Simulation summary

Formula, Case, Functional, Mean r(V–O) [Å], Mean r(V–N) [Å], Smallest intermolecular N–H separation [Å], Smallest intermolecular F–C separation [Å], Shortest intermolecular C···C distance [Å]
solid V(C8H7F3NO2)3 (C8H7F3NO2 has SMILES Cc1nc(C=C([O-])C(F)(F)F)oc1C), "crystalline molecular solid, P21/c symmetry, primitive-cell Z = 4", rev-vdW-DF2, 1.968, 2.097, 2.60, 2.98, 3.33